compound; space group; functional; calculated band gap [eV]
KCdCl₂Br; P4/mmm, #123; evGW@r2SCAN; 4.3
SrCaIn₂Al₂Te₈; P422, #89; r2SCAN0; 2.2